Simulation summary

- NiFe2 [I4/mmm, no. 139]: PET-OMat-S (machine-learned potential) lowest ω_opt(Γ) (< 0 if imaginary) 150.8 cm^-1
- CoNiAl2 [P4/mmm, no. 123]: EAM (force field) lowest ω_opt(Γ) (< 0 if imaginary) 171.1 cm^-1
- In6P5As [C222, no. 21], under biaxial strain of -1.6% in the (001) plane: DFT (PBE) lowest ω_opt(Γ) (< 0 if imaginary) 55.89 cm^-1
- ZrSe2 [Fm-3m, no. 225]: DFT (PBE) lowest ω_opt(Γ) (< 0 if imaginary) 114.7 cm^-1
- ordered Ba0.5Sr0.5TiO3 [Cm, no. 8], under biaxial strain of +1% in the (001) plane: rigid-ion Morse (force field) (remark: doubtful) lowest ω_opt(Γ) (< 0 if imaginary) 115.2 cm^-1
- HfNI, 2D form: PET-OMat-S+D3(BJ) (machine-learned potential) lowest ω_opt(Γ) (< 0 if imaginary) 61.07 cm^-1
- PtS2 [P-3m1]: DFT-LDA lowest ω_opt(Γ) (< 0 if imaginary) 299.4 cm^-1
- ZnI2, 2D form: DFT (PBEsol) lowest ω_opt(Γ) (< 0 if imaginary) 44.61 cm^-1
- HfSiTe, 2D form: WC lowest ω_opt(Γ) (< 0 if imaginary) 59.49 cm^-1
- Ca2TiRuO6 [P4/mmm]: PET-OMat-S (machine-learned potential) lowest ω_opt(Γ) (< 0 if imaginary) -189.3 cm^-1
- SrMgBr4 [R-3m, no. 166]: DFT (PBE) lowest ω_opt(Γ) (< 0 if imaginary) -129.1 cm^-1, average ε∞ 3.657, zero-frequency electronic refractive index (directional average) 1.912, linear birefringence (e-ray index minus o-ray index) -0.042
- ordered Mg0.5Zn0.5O [Cm, no. 8]: DFT (PBEsol) lowest ω_opt(Γ) (< 0 if imaginary) 99.83 cm^-1, average ε∞ 3.767, zero-frequency electronic refractive index (directional average) 1.941
- ordered NaAgSe0.5Te0.5 [P4mm, no. 99]: PET-MAD-S 1.6 (machine-learned potential) lowest ω_opt(Γ) (< 0 if imaginary) 50.23 cm^-1
- In2GaAs2Sb [P-3m1, no. 164], -2.4% (0001) biaxial strain, out-of-plane dimension fixed: r2SCAN meta-GGA lowest ω_opt(Γ) (< 0 if imaginary) 66.05 cm^-1
- cubic Li2S: PBE+D3 lowest ω_opt(Γ) (< 0 if imaginary) 352.2 cm^-1
- Ti2MoIr [Fm-3m, no. 225], keeping the Ti2MoAl lattice: PET-OMAD-S (machine-learned potential) lowest ω_opt(Γ) (< 0 if imaginary) 166.3 cm^-1
- GaAl2AsSb2 [P3m1, no. 156], under biaxial strain of -2.25% in the (0001) plane: DFT (PBE) lowest ω_opt(Γ) (< 0 if imaginary) 42.14 cm^-1
- Ga6P3As2Sb [P3m1, no. 156]: PET-OMAD-S (machine-learned potential) lowest ω_opt(Γ) (< 0 if imaginary) 33.58 cm^-1
- ordered Cd0.5Hg0.5Se [P3m1, no. 156], uniaxial strain ε = +0.75% along [1-100]: PET-OMat-S (machine-learned potential) lowest ω_opt(Γ) (< 0 if imaginary) 28.24 cm^-1
- tetragonal rutile SnO2: DFT (PBE) lowest ω_opt(Γ) (< 0 if imaginary) 110.5 cm^-1
- Se [P3_121, no. 152], under biaxial strain of +1.5% in the (0001) plane: PET-OMat-S+D3(BJ) (machine-learned potential) lowest ω_opt(Γ) (< 0 if imaginary) 111.8 cm^-1
- ordered In0.25Ga0.5Sc0.25N [P3m1, no. 156]: DFT (PBEsol) lowest ω_opt(Γ) (< 0 if imaginary) 76.22 cm^-1
- HfMn [P-6m2, no. 187]: MACE-MPA-0 (machine-learned potential) (remark: not the ground state; doubtful: it relaxed to a cell whose proportions differ from the given one's by over 8%) lowest ω_opt(Γ) (< 0 if imaginary) 88.30 cm^-1
- FeCo2O4 [Fd-3m]: PET-OMat-S (machine-learned potential) lowest ω_opt(Γ) (< 0 if imaginary) 178.4 cm^-1